First-principles data

## aqueous-phase reaction of OH⁻ with Si(SiH3)(OH)2-SiH3 (Si cluster model) that breaks the Si-Si bond, associative pathway, 4 additional explicit waters, etchant concentration 1 mol/L
ωB97M-V/C-PCM//B3LYP-D4 results
remark: this method missed its lab check
ΔG‡(25 °C, largest rise from reactants or any earlier minimum): 50.1 kJ mol⁻¹
lg(k/s⁻¹) per bond from Eyring theory at 25 °C and c(etchant) = 1 mol/L: 4.0

## β-Ga2O3 (C2/m) with substitutional Mn_Ga at a concentration of 1.6×10²¹ cm⁻³ (4.17% of Ga sites), dopants: neutral and periodic, site neighbors: 6 O, lattice: undoped r2SCAN, site symmetry: m, SOC: off
TASK on r2SCAN geometries results
remark: not checked against measurements; another form is close in energy, and other methods may prefer it
doping-induced shift of the lowest level of the split valence band edge (majority spin): -0.027 eV
spectral weight of the lowest majority-spin VBM-derived level: 74 %
ΔE on doping, 2nd-lowest split VBM level (majority spin): 0.084 eV
majority-spin spectral weight of the second-lowest VBM sublevel: 22 %

## SiCl4/CO-covered δ-Ni2Si(100) (b < a < c, Ni-terminated, 5.7 CO/nm²), A = 1.05 nm²
RPBE//rev-vdW-DF2 results
remark: the same calculation in rev-vdW-DF2 missed its lab check on clean surfaces; it binds differently on the clean surface
adsorption energy relative to that on the clean surface (positive = destabilized): 0.32 eV

## perovskite BaZrO3:C (1 C_Zr per 8 f.u.), space group R3m, zero stress
r2SCAN+rVV10 results
remark: not checked against measurements; its symmetry isn't settled
O contribution to the valence band maximum: 0.99
proportion of the conduction band edge derived from zirconium states: 0.88
proportion of the conduction band edge derived from barium states: 0.06
proportion of the conduction band edge derived from oxygen states: 0.05

## 4H-SiC (space group #186), substitutional S impurity at the C site next to a substitutional Ti impurity at the Si site (S_C–Ti_Si), 4H polytype, charge 0, spin 1, on the quasi-cubic site of C and the quasi-cubic site of Si, about C3v symmetry, nucleus: Si with 3 C at 1.84 to 1.86 Å and 1 S at 2.16 Å, 3.73 Å from the atom with the most spin, mean of 3 alike
PBEsol on HSE06 geometries results
remark: the isotropic part lacks core polarization
²⁹Si isotropic hyperfine coupling constant: -23.0 MHz
²⁹Si anisotropic HFCC A_aniso (A∥ = A_iso + 2A_aniso): -1.67 MHz

## •Si≡O3 center with S added close to the SiO2/4H-SiC{0001} interface, 4.6 Å inside the amorphous SiO2 layer from interface 1, which it forms with the Si face ((0001)) of 4H-SiC
r²SCAN results
remark: one site in one model; the site was built around H, so may be tight; a lower structure may be missing; not checked against measurements
passivation reaction energy (negative if exothermic) exchanging atoms with orthorhombic S8 (Fermi level at mid-gap of 4H-SiC): -0.68 eV
passivation reaction energy (negative if exothermic) from H2S, releasing H2 (Fermi level at mid-gap of 4H-SiC): -0.40 eV

## HfO2 (space group Pca21), F on O's site next to Ti on Hf's site, charge +2, spin 1/2, on the O site with 3 Hf at a mean 2.10 Å, about C1 symmetry, nucleus: O with 1 Ti at 2.10 Å, 2 Hf at 2.16 to 2.33 Å and 1 O at 2.23 Å, with the most spin
HSE results
remark: the electron may be partly the host's own
net p-electron spin within the atom's projector augmented-wave sphere: 0.501 electrons

## one additional Rh atom in a densified amorphous SiO2 network, 0 charge state, average over supercells
DD-PBE0 on r2SCAN geometries results
remark: not checked against measurements; the glass is a bond-switching model
effective migration barrier over 10 Å, measured from the lowest site: 0.99 eV